At the rev-vdW-DF2 level, the band of the symmetric Ge-H stretch of GeH2 bonded to Ge and Si (one mode per cell) at the reacting site after the step Ge2H6(g) → Ge2H5* + H* (at the two atoms of one dimer (bare Si and bare Si)) on otherwise H-passivated Si(001)-(2×1) surface (2.4 nm² supercell) (remark: not checked against measurements; the product may have lower forms) shows an infrared intensity per cell for polarization perpendicular to the surface of 3.2 km/mol. According to r2SCAN+rVV10, the band of the N-C stretch of CH2 bonded to C and N (mixed with the N-C stretch of CH3 bonded to N; the highest in wavenumber of 3 such; one mode per cell) at the reacting site before the step O-H* + O-Hf(NEtMe)3* → (O)2Hf(NEtMe)2* + HNEtMe (earlier: Hf(NEtMe)4 binds at O-H and loses NEtMe as HNEtMe) on amorphous SiO2 surface with 4.1 OH groups per nm² (1.5 nm² supercell) (remark: not checked against measurements; one small patch, and a learned potential made the glass) has an infrared intensity per cell for polarization perpendicular to the surface of 3.8 km/mol.